DFT results

Task: estimate the r²SCAN result for the undissociated 60° dislocation in AsIn [F-43m, No. 216] (Burgers vector 1/2⟨110⟩, line along ⟨110⟩, glide plane (111), core structure: glide set, with a 5/7 ring and a single period, dipole array with cores 21 Å apart) (remark: not checked against measurements; the cell has little or no gap, so it may not be converged).
Answer: shortest In-As bond length at the In core 2.57 Å, largest In–As bond distance at the In core 2.82 Å and length of the In-In bond at the In dislocation core 2.77 Å